trigonal tellurium, biaxial ε_∥ = +1.6%, (0001) plane
functional: PBE+D3(BJ)
out-of-plane strain ε_⊥ for the (0001) orientation: -1.222 %

1T-hafnium(IV) selenide (P-3m1), biaxial ε_∥ = -0.75%, (0001) plane
functional: PBE+D3(BJ)
lowest zone-center optical phonon frequency (negative if imaginary): 99.72 cm^-1

trigonal MgPb2F6 (P-3m1)
functional: HSE06@PBE
computed VBM–CBM gap: 5.8 eV

SnGeTi2O8 (Pmmm)
functional: DFT-PBEsol
average volume per atom: 11 Å^3/atom

AlGaAsP (Pmm2)
functional: DFT-r2SCAN
average volume per atom: 22 Å^3/atom

monoclinic Ge2SiN4 (Pm), +1% [010] uniaxial strain
functional: DFT (LDA)
d_max from Si to its first coordination shell: 1.783 Å
mean lateral strain ε_lat: -0.208 %

InGaAl2O6 (R3), -0.75% biaxial strain in the (0001) plane
functional: DFT-PBEsol
electron band mass: 0.30 m_e

WSSe, 2D sheet, biaxially strained in plane by -0.8%
functional: HSE06@PBE
computed minimum vertical band gap: 2.312 eV

rhombohedral ordered In1.5Ga0.5O3 (R-3), R-3 atomic arrangement with 50% mixed pairs
functional: DFT-PBEsol
energy relative to the ordered R3 structure: 7.210 meV per atom

tetragonal Pt6CoMn (P4/mmm), under +4.5% shear between [001] and [100]
functional: DFT-PBEsol
average nearest-neighbor distance ⟨d_NN⟩: 2.658 Å
shortest Pt nearest-neighbour distance: 2.651 Å
d_max from Pt to its first coordination shell: 2.810 Å

NiPdSi (F-43m), on the lattice of PtPdSi
functional: WC
magnetization M: 0.0 μB per atom

ZnHgBr4, sheet, +2.4% biaxial strain in its plane
functional: DFT-PBEsol
remark: doubtful
electron band mass: 0.46 m_e